Calculated properties

Formula; Symmetry; System; Method; Remark; Result
an O vacancy near the interface of SiO2 on 4H-SiC(1-100); -; 1.3 Å into the amorphous SiO2 from interface 1, at a site bonded to 2 Si; HISS; "one site in one model; shallow levels aren't counted; its rebonding leaves an atom further out short of a bond"; "stable charge state q at E_F = E_V (4H-SiC) 2 e; stable charge state at the CBM of 4H-SiC 0.00 e"
rutile SnO₂; P4₂/mnm; gold substitutional on tin (AuSn), charge -1, spin 1, about D2h symmetry, nucleus: Sn with 6 O at 2.02 to 2.07 Å, 3.72 Å from the atom with the most spin, mean of 4 alike; PBEsol on HSE06 geometries; "the ground state is unsure; the isotropic part lacks core polarization"; "isotropic component of the tin-119 hyperfine tensor -39.4 MHz; ¹¹⁹Sn dipolar hyperfine coupling T (A∥ = a_iso + 2T) -3.20 MHz"
a-SiCN:H with 21 at.% H (modeled as Si₄₆N₃₂C₂₆H₂₈); -; reaction Si-N + H2 → Si-H + H-N of one molecule with one Si-N bond, at one 1.81 Å bond picked as typical, with the attacked Si bonded to 3 N and 1 C, and the leaving N to 3 Si at angles of 113° and 121° to the bond; PBE0-D3(BJ) on r2SCAN+rVV10 geometries; "the glass is a bond-switching model; this glass's gap and easiest reactions may be those of defects"; "calculated zone-center band gap of the bare supercell before adding the molecule 4.64 eV; calculated Γ–Γ gap of the periodic cell at the reactant-complex geometry 4.58 eV; calculated E_g (Γ point, TS) 4.64 eV; calculated zone-centre energy gap of the cell at the product geometry 4.62 eV"
amorphous SiO₂ surface carrying 4.1 × 10¹⁴ OH/cm²; -; "band of the Si-O stretch of OH bonded to Si (mixed with the bend of OH bonded to Si; motion of the slab's own bonds; the higher in wavenumber of 2 such; one mode per cell) at the reacting site before the step O-H* + SiMe3(OEt) → O-SiMe2(OEt)* + CH4, 1.5 nm² cell"; rev-vdW-DF2; "not checked against measurements; one small patch, and a learned potential made the glass"; per-cell infrared absorption intensity for light polarized normal to the surface 0.0 km/mol
non-crystalline Ga-Zn oxide of metal composition Ga:Zn = 1:5; -; O atom (bonded to 3 Zn at 1.92 to 1.98 Å), defect-free, quenched sample 7; HSE06 on r2SCAN geometries; "such values missed their lab check; a learned potential made the glass"; C_Q(¹⁷O) 3.73 MHz
YF3(010); -; ligand transfer F* + Si(CH3)4 → CH3* + SiF(CH3)3, which hands CH3 to a top Y atom (originally bonded to 8 F), 1.66 nm² cell; r2SCAN+rVV10; -; "zero-point energy contribution to the activation energy from the adsorbed state 0.00 eV; difference in zero-point vibrational energy between the transition state and the separated reactants 0.04 eV; change in zero-point energy on adsorption, before reaction 0.04 eV; ZPVE correction to ΔE_rxn (separated products relative to separated reactants) -0.04 eV"
amorphous InGaZnO₄ surface carrying 6.9 × 10¹⁴ OH/cm²; -; band of the O-H stretch of hydrogen-bonded OH bonded to Hf and In (one mode per cell) at the reacting site before the step O-HfCl3* + H2O → O-HfCl2(OH)* + HCl (earlier: HfCl4 binds at O-H and loses Cl as HCl), 1.2 nm² cell; r2SCAN+rVV10; "one small patch, and a learned potential made the glass; other bonds also changed, which the equation doesn't show"; "bond length averaged over the stretching bonds 1.026 angstrom; axial component of the bond's Cartesian interatomic force constant 23.9 eV/Å²; hydrogen-bonded H···O separation 1.51 angstrom"
a 3-atom Sn cluster on Si(111), with one CH3 on each top Si atom; -; lowest form found, unreacted with the surface; DFT (PBEsol); "the same calculation in r2SCAN+rVV10 missed its lab check; the program warned about an electronic state"; average binding energy per atom of the supported cluster, free-atom reference (positive = bound) 2.09 eV
W-substituted anatase TiO₂ (I41/amd) ([W] = 1.8×10²¹ cm⁻³, 6.25% of Ti sites); -; periodic array of neutral dopants, at the undoped r2SCAN lattice, no spin-orbit coupling; DFT (r2SCAN); not checked against measurements; "change in VBM energy due to doping, with the host atom cores as reference -0.171 eV; spectral weight retained by the valence band edge 98 %; W-projected weight of the valence-band edge 0.2 %; VBM exchange splitting ΔE_ex (minority − majority) 0.000 eV; conduction-band shift ΔE_c relative to the undoped crystal, aligned at the host cores -0.127 eV; spectral weight P_Km(k) of the conduction band edge state 61 %"
amorphous SiOₓ (x = 1.75) containing one interstitial Co atom; -; mean over cells' lowest sites; HSE06 on r2SCAN geometries; "not checked against measurements; the glass is a bond-switching model; charge or spin leaves the guest in some cells; inside a band"; (2+/3+) triple donor level above the valence band -0.69 eV
the reaction cyclo[CCH(O)CH2CH2CCHCHCH2]* → cyclo[CCH(O)CH2CH2CCHCHCH]* + H* on Rh(100); -; -; harmonic transition-state theory on optB88-vdW//rev-vdW-DF2; the same calculation in rev-vdW-DF2 missed its lab check on barriers; "base-10 logarithm of the forward reaction rate constant in s⁻¹ at 200 °C 8.4; base-10 logarithm of the forward reaction rate constant in s⁻¹ at 300 °C 9.3; base-10 logarithm of the forward reaction rate constant in s⁻¹ at 400 °C 9.9; log10 of the reverse rate constant in s⁻¹ at 300 °C, per site at unit coverages 5.6"
thermal ALD of Ir on Ir(211) from Ir(acetylacetonate)(CO)₂, followed by B₂H₆; -; doses: 10 Pa for 2 s then 100 Pa for 10 s, with 5 s purges, acac: acetylacetonate; a mean-field microkinetic model on r2SCAN+rVV10//rev-vdW-DF2 (worse than guessing on published processes); "this model missed its lab check; every site acts as a step edge in the model; the precursor already loosens a ligand as it lands; the model has no sink for the precursor's carbon, so any that stays limits growth; saturation is unsure, as dense layers rebuild the surface; no growth of Ir, with solid B favoured; that may be false, as this functional puts deposition too far uphill"; net Ir deposition per ALD cycle at 400 °C 0.019 atoms/nm²
amorphous In-Ga oxide (In:Ga = 2:1); -; O atom (bonded to 3 In and 1 Ga at 1.97 to 2.41 Å), defect-free, quenched sample 8; HSE06 on r2SCAN geometries; "such values missed their lab check; a learned potential made the glass"; C_Q(¹⁷O) -3.17 MHz
the aqueous cleavage of the Ge-Si bond of Ge(OH)-Si at a corner of a ten-atom cage cut from silicon and capped with H, as on a (111) face, with Si elsewhere (a cluster model of SiGe) by F⁻; -; 3 further explicit waters, etchant at 1 mol/L, direct path with no adduct; ωB97M-V/C-PCM//B3LYP-D4; this method missed its lab check; "Gibbs free energy of the reactant complex relative to the separated reactants at 25 °C 25.4 kJ mol⁻¹; relative free energy of the TS (Ge-F formation, Ge-Si cleavage and H transfer, separated reactants = 0, 25 °C) 145.4 kJ mol⁻¹; free energy of the product complex with respect to the isolated reactants at 25 °C 34.0 kJ mol⁻¹"
AlCo; Pm-3m; in tension along [211], other stresses relaxed; DFT (r2SCAN); run without spin, though a magnetic state lies lower at the highest stress; "true stress σ at a tensile strain of 1% 3.38 GPa; true stress σ at a tensile strain of 2.5% 7.89 GPa; true stress σ at a tensile strain of 5% 14.1 GPa; true stress σ at a tensile strain of 7.5% 18.8 GPa; true stress σ at a tensile strain of 10% 22.6 GPa; true stress σ at a tensile strain of 12.5% 25.2 GPa"
GeH₄ adsorbate on a bare β-Si₃N₄(0001) slab; -; coverage 0.67 per nm², reacted: split into GeH3 (on N and Si) and H (on Si), 1 Ge-H bond opened; RPBE-D3//r2SCAN+rVV10; "not checked against measurements; the surface is metastable, as it has a lower form; other products may be lower"; reactive adsorption energy from the gas (negative if exothermic) -3.05 eV
SnF₄(001); -; reaction SnBr* + 3 F* → Sn vacancy + SnF3Br(g) at a top Sn atom (originally bonded to 6 F), 1.65 nm² cell; ωB97M-V//r2SCAN+rVV10; not checked against measurements; energy change on desorption of the etch product 4.22 eV
alpha-Al2O3; R-3c; C on Al's site next to Zn on Al's site, charge -1, spin 1/2, about C1 symmetry, nucleus: O with 1 C at 1.36 Å, 1 Zn at 2.02 Å and 2 Al at 2.06 to 2.15 Å, 1.36 Å from the atom with the most spin; r2SCAN on HSE06 geometries; -; "¹⁷O C_Q -9.14 MHz; spin density integrated over the atom's Voronoi cell 0.068 electrons"
interfacial Bi in the Mo(110)/SiO₂(0001) coincidence interface (crystalline SiO₂, α-quartz structure, O-terminated); -; one solute atom per 1.19 nm², matched at 17:6 surface cells, rotated by 4.7°, SiO2 strained by -0.9% and -4.3%; RPBE; "not checked against measurements; an idealized interface, with no sites tried inside the SiO2; the partner has distorted"; min E_seg vs. substitutional solute in bulk Mo (E_seg < 0: segregation favored) -1.64 eV
bare RuAl(110); -; ordered monolayer of the sulfonic acid C8H18O3S (R-SO3H → RSO3* + ½ H2, R = octyl), 3.99 molecules per nm², 1 per cell; BEEF-vdW on rev-vdW-DF2 geometries; "not checked against measurements; r2SCAN+rVV10's magnetism here may be an artefact"; "reaction energy per molecule relative to the uncoated surface and gas-phase molecules (negative = favorable) -1.88 eV; bare-substrate work function 4.91 eV"
gaseous AlCl2(hmds); -; name: (bis(trimethylsilyl)amido)dichloroaluminium; ωB97M-V without VV10//ωB97X-D3(BJ); -; μ 2.80 D
a CuInP2S6-type monolayer of CuLaP2Se6; -; relaxed from a polar start, dipole pointing up; r2SCAN+rVV10; "not checked against measurements; another form is lower than the polar one"; "VBM at Γ relative to the vacuum level above -5.879 eV; E_CBM at K w.r.t. the vacuum above the top surface -4.098 eV"
non-crystalline Ga-Zn oxide of metal composition Ga:Zn = 1:1; -; "O atom (bonded to 2 Ga and 2 Zn; 3.29 Å from the defect) at interstitial H (charge -1; as a hydroxyl; nearest metals Zn at 2.2 Å, Zn at 2.5 Å, Ga at 2.7 Å, Ga at 2.8 Å and Ga at 3.0 Å)"; DFT (r2SCAN); "not checked against measurements; a learned potential made the glass; metals trap two of the electrons; without the cell's charged background, about 0.2 eV higher per unit of positive charge; with the core hole its sign may differ"; "initial-state chemical shift of the O 1s binding energy from its mean in the defect-free film 0.14 eV; change in the atom's initial-state O 1s binding energy on introducing the defect 0.06 eV"
NbSi₂; P6₂22; vacancy-mediated cobalt diffusion, on Si's site, paired with a vacancy of Si; RPBE on r2SCAN geometries; the same calculation in r2SCAN missed its lab check; activation energy of diffusion at a fixed vacancy concentration 0.52 eV
monoclinic ZrO₂; P2₁/c; defect pair of a niobium substitutional on zirconium and an oxygen-site vacancy (NbZr–VO), charge +2, spin 1/2, on the O site with 3 Zr at a mean 2.09 Å, about C1 symmetry, nucleus: Nb with 6 O at 1.93 to 2.24 Å, part of the defect and with the most spin; DD-PBE0 on HSE06 geometries; "transition-metal guests' couplings missed their lab check; much of the isotropic part may be the PAW potential's error; the PAW potential put a test molecule's isotropic part far off; the orbital term is left out, and may be large"; isotropic hyperfine parameter a(⁹³Nb) 104 MHz
amorphous In-Ga-Zn oxide (In:Ga:Zn = 4:1:1); -; "O atom (neighbours In at 2.10 Å (which has 4 O), Zn at 2.13 Å (5 O), In at 2.27 Å (6 O), In at 2.29 Å (4 O); 3.31 Å from the defect) at an O vacancy with one H 3.5 Å away (charge 0; as H on metal; the missing O was bonded to 2 In, 1 Ga and 1 Zn; the metals nearest to the vacant site are Zn at 1.9 Å, In at 1.9 Å, Zn at 2.7 Å, In at 2.7 Å and In at 3.5 Å)"; LAK on r2SCAN geometries; "a learned potential made the glass; it may ionize in a larger cell; this form is never the stable one in HSE06"; "l = 0 component of the spin population in the atom's PAW augmentation sphere 0.007 electrons; on-site p spin magnetisation within the PAW radius 0.053 electrons"
Rh adatom on Re(0001); -; -; r2SCAN+rVV10; this method missed its lab check on barriers; minimum activation energy for surface diffusion by hopping 0.564 eV
wurtzite GaN; P63mc; Ca on Ga's site next to F on N's site, in its lowest form at each charge; DFT (r2SCAN); not checked against measurements; "P_min (q = +1, E_F at VBM), lowest principal value of the elastic dipole tensor P_ij (P > 0 for expansion) 12.0 eV; intermediate principal value of the elastic dipole tensor (positive = expansive) for charge state +1, Fermi level at the VBM 18.7 eV; elastic dipole tensor, max. principal value (q = +1, E_F at VBM, > 0 for expansion) 19.9 eV"
an adatom of Ni on free-standing monolayer antimonene (buckled honeycomb); -; -; r2SCAN+rVV10; not checked against measurements; defect formation energy in the neutral charge state, with the Ni chemical potential set by fcc Ni 0.94 eV
Al; Fm-3m; sulfur atoms randomly occupying aluminum lattice sites, 5.8 per 100 lattice sites; DFT (PBEsol); many defects may have changed form on relaxing; "closest S···S contact 2.94 angstrom; minimum interatomic distance r_min for S-Al pairs 2.31 angstrom; closest Al···Al contact 2.66 angstrom"
AlAs; F-43m; interstitial Zn at the As core of the 30° Shockley partial, Burgers vector 1/6⟨112⟩, line along ⟨110⟩, glide plane (111), core structure: glide set, with its core atoms paired along the line, one defect per 16.1 Å of line; HSE06 on r2SCAN geometries; not checked against measurements; "equilibrium charge state q at the dislocation core for E_F = E_VBM + E_g/2 0.00 e; equilibrium charge state q in the bulk for E_F = E_VBM + E_g/2 2 e; bulk defect level (+2/0) above E_v 1.34 eV"
SrF₂; Fm-3m; brittle cleavage parallel to the (110) crystallographic plane, fluorite-type structure; DFT (r2SCAN); "this method missed its lab check; leaves out plastic flow and lattice trapping"; "minimum Griffith mode-I fracture toughness over crack-front directions 0.342 MPa m^0.5; maximum Griffith mode-I fracture toughness over crack-front directions 0.348 MPa m^0.5"